DFT results

formula; space group; theory; hole mass in the lightest direction [mₑ]; hole mass in the heaviest direction [mₑ]; holes' distance to the next band at their edge [eV]; electrons' least distance to the next band, among the states near their edge [eV]; holes' least distance to the next band, among the states near their edge [eV]
Ga3O3(AsO4); R3m; a calculation of effective masses (r2SCAN on HSE06's structure, without spin-orbit coupling); 5.34; 6.37; 0.36; 3.70; 0.00